Computed values

Calculations on a 4-layer stack of BN in Ab Ba Ab Ba stacking (sites labeled bottom to top, uppercase for anions and lowercase for cations) with DFT-LDA (remark: not checked against measurements; the LDA lacks long-range dispersion) yield an interlayer binding energy (per interface) of 10.05 meV/Å².
Calculations on a 6-monolayer-thick WSe2 film stacked AbA/BcB/AbA/BcB/AbA/BcB from bottom to top (sites labeled bottom to top, uppercase for anions and lowercase for cations) with r²SCAN+rVV10 (remark: not checked against measurements) yield an interlayer binding energy (per interface) of 21.92 meV/Å².
With optB86b-vdW, we obtain for a parallel-aligned MoS2 bilayer undergoing in-plane interlayer translation from AbA BcB to AbA CaC registry (with +1% biaxial strain applied, stacking notation starts at the bottom, capitals mark anions) (remark: not checked against measurements; sensitive to the choice of valence shells) an interlayer binding energy of 24.90 meV/Å², a sliding barrier of 16.07 meV per unit cell, a sliding barrier per area of 1.821 meV/Å² and a peak interlayer shear stress of 500 MPa.